DFT results

Q: What does DFT (PBEsol) give for the neutral C interstitial (C_i) in V6O7F5 (space group #38) (simulation box of 36 atoms)?
A: The largest shift of a host atom is 0.736 Å.

Q: What does DFT (PBEsol) give for CoCuSi2 (space group Pmc21)?
A: The lattice constant a is 3.327 Å, the lattice constant b is 5.646 Å and the lattice constant c is 5.178 Å.

Task: estimate the DFT-LDA result for a neutral N vacancy (VN) (site 2 of 4) in Sc4GaYN6 (space group #10) (24-atom supercell, elemental reference states) (remark: doubtful: it includes the strain energy of another functional's geometry).
Answer: defect formation energy 4.7 eV

Task: estimate the PBE+D3(BJ) result for MoZrSe4 (space group #8).
Answer: energy of formation -0.8 eV per atom

Q: What does DFT (PBE) give for Al substituting for Pt (AlPt) in PtMgO2 (space group #166) (1 of 7 replaced)?
A: The substitution energy is -3.9 eV.

Q: What does DFT (r2SCAN) give for PdNaCsI2Br4 (space group #119)?
A: The mean electron mass is 0.18 electron masses.

Q: What does DFT (PBEsol) give for SiGeO4 (space group C2221)?
A: The mean electron mass is 0.54 electron masses.

Task: estimate the optB86b-vdW result for the (0001) facet of hcp palladium (t_film = 4.6 Å).
Answer: work function 5.5 eV
In experiments on Pd (Fm-3m), the work function is 5 eV (polycrystal, outgassed and annealed at high temperature in high vacuum).